Simulation summary

According to GGA-PBEsol, tetragonal CdNaPO4 [I-4, tetragonal] ((100) plane strained biaxially by -1.5%) has a theoretical Eg^dir of 3.732 eV. At the vdW-DF2 level, tetragonal PtCoBaP2 [I-4m2, tetragonal] shows a magnetization M of 0.33 μ_B/atom. According to HSE06 hybrid DFT, trigonal CMo2 [P-3m1, trigonal] ((10-10)-plane biaxial strain: +1.5%, cell clamped out of plane) has a theoretical energy gap of 0.00 eV. In the lab, unstrained CMo2 (phase not stated) shows a band gap of 0 eV (a metal, no gap). According to r2SCAN meta-GGA, CaTiNbIr2 [I-4m2] has a lattice parameter a of 4.361 Å, a c-axis lattice parameter of 10.53 Å, a D_calc of 9.377 g/cc and a ⟨dNN⟩ of 2.719 Å. At the SevenNet-l3i5+D3(BJ) (machine-learned potential) level, CsSr2O6I [R-3] (remark: without LO-TO splitting) shows a highest optical phonon frequency at Γ of 683 cm⁻¹. At the PET-OMat-S (machine-learned potential) level, CdHgSe2 [P4/mmm] shows a lowest Γ-point phonon frequency excluding acoustic modes (imaginary reported as negative) of 33.80 cm⁻¹. At the r²SCAN0 level, Mg2Al2S2Se3 [P-3m1] shows a theoretical Eg^dir of 3.517 eV. According to LDA (VWN), SrZn2In [F-43m] (remark: doubtful) has an average electron speed at the Fermi level of 9.829 10⁵ m/s.